Simulation summary

[r2SCAN+rVV10] diamond(100)-(2×1) with 1 H per dimer carbon (2 per dimer), etch step (*C)2(*CH)CH + HF(g) + HF(g) → (*C)2(*CH)CF + HF(g) + H2(g) (HF replacing H, with a second HF as the proton's relay), 1.01 nm² supercell: ZPE contribution to E_coads of both molecules before reaction = 0.11 eV, zero-point vibrational energy (ZPVE) correction to the reaction energy, with reactants and products at infinite separation = -0.22 eV
[r2SCAN+rVV10] Si(100)-(2×1):H with one H on each dimer atom, etch step (*Si)Si(OH)3 + H2O(g) + H2O(g) → *SiH + H2O(g) + Si(OH)4(g) (H2O breaking the last Si-Si back bond, with a second H2O as the proton's relay; once the site has reacted with 2 H2O), surface unit cell of 1.18 nm²: zero-point correction to the joint adsorption energy of both molecules before they react = 0.20 eV, ZPE(separated products) − ZPE(separated reactants) = -0.01 eV
[r2SCAN+rVV10] H-covered Ge(111) with one adatom bound to each topmost Ge, etch step (*Ge)GeH2F + HF(g) + H2O(g) → *GeH + GeH2F2(g) + H2O(g) (HF breaking the last Ge-Ge back bond, with H2O as the proton's relay), 1.25 nm² supercell: ZPE contribution to E_coads of both molecules before reaction = 0.16 eV, zero-point vibrational energy (ZPVE) correction to the reaction energy, with reactants and products at infinite separation = 0.00 eV